Simulation summary

r²SCAN predicts that BaCu3SbO5 [P4/nmm] has a net magnetic moment of 0.00 μB per atom. r²SCAN predicts that B17C5 [P1, no. 1] has a density of 2.59 g/cm³, an energy above competing phases of 23 meV/atom and a cohesive energy of 6.61 eV/atom. evGW0 gives NaAl(CO3)2 [R-3, no. 148] a calculated band gap of 9.35 eV. r²SCAN gives Hf2GeO2 [P-1, no. 2] a formation energy of -2.48 eV per atom.